Calculations on tetragonal WGe (tungsten germanide) (P4/nmm, No. 129) with DFT (LDA) yield a near-Fermi-level density of states (DOS, window half-width ≈ 0.2 eV) of 0.202 states/eV per atom and an average electron speed at the Fermi level of 4.590 10⁵ m/s.
Calculations on LiNbO3-type zinc metatitanate (+3% equibiaxial strain in (0001)) with hybrid DFT (HSE06) yield a calculated band gap Eg of 4.54 eV. In the lab, unstrained ZnTiO3 (R-3) shows a band gap of 3.06 eV.
Calculations on orthorhombic Hf₂TiZr₆Ag₃ intermetallic (Cmmm, No. 65) (+3% equibiaxial strain in (001)) with r2SCAN+SOC yield a near-Fermi-level density of states (DOS, window half-width ≈ 0.4 eV) of 0.870 states/eV per atom.
Calculations on orthorhombic RuNO₂F₆ (Cmmm, No. 65) (pressurized to 4.5 GPa) with HSE06+D3(BJ) yield a largest on-site spin moment of 1.865 μ_B.
With DFT (PBEsol), we obtain for cubic SrSc₂Se₄ (strontium scandium selenide) (Fd-3m, No. 227) an elastic stiffness constant C11 of 52.20 GPa, an elastic stiffness constant C12 of 54.93 GPa and an elastic stiffness constant C44 of 17.35 GPa.
With DFT (r2SCAN), we obtain for C40 TaSi2 (P6422) a lowest q = 0 optical phonon frequency ν_opt (minus sign if imaginary) of 111.8 cm-1.
With HSE06+D3(BJ), we obtain for monoclinic Ga₂In₂Se₃Te (Cm, No. 8) (+1% equibiaxial strain in (100)) a calculated band gap Eg of 0.96 eV.
Calculations on orthorhombic SrCu₂O₃ (strontium copper oxide) (Cmmm, No. 65) (pressurized to 5 GPa) with hybrid DFT (HSE06) yield a volume per atom of 12.6 Å³/atom.
Calculations on trigonal InSnO₃ (indium tin oxide) (P-31m, No. 162) with rVV10 yield a Debye temperature ΘD from the average sound velocity of 278.5 K.
With MS2, we obtain for orthorhombic AlIn₃SbP₃ (Pmm2, No. 25) (remark: doubtful: it includes the strain energy of another functional's geometry) a ΔEf of -0.24 eV atom⁻¹.
Calculations on rhombohedral Cd₇S₄Te₃ (R3m, No. 160) with Stillinger-Weber (force field) yield a compression modulus of 50 GPa.
Calculations on orthorhombic AgYSrS₂Se (Cmcm, No. 63) with r2SCAN+rVV10+SOC yield a volume per atom of 23.9 Å³/atom.
With r2SCANh, we obtain for AgNCO (P21/m) a calculated min. direct gap of 4.301 eV.
With hybrid DFT (HSE06), we obtain for SnGe2 (P-3m1) (-0.5% biaxial strain in the (0001) plane) a calculated band gap Eg of 0.00 eV.
With WC, we obtain for Sc2GeSe (R-3m) (+3.38% shear strain between [0001] and [1-100]) a near-Fermi-level density of states (DOS, window half-width ≈ 0.2 eV) of 0.221 states/eV per atom and an average electron speed at the Fermi level of 5.168 10⁵ m/s.
Calculations on monoclinic PbTl₂I₃Cl (Cm, No. 8) with hybrid DFT (HSE06) (remark: doubtful) yield a harmonic average of the effective mass of holes over crystal directions of 1.258 mₑ.